Calculated properties

YMgNi10 in Pmmm by DFT-r2SCAN => volume per atom 12.8 Å3/atom
K2Sm2USe6 in C2/m by r²SCAN+rVV10 => volume per atom 32.0 Å3/atom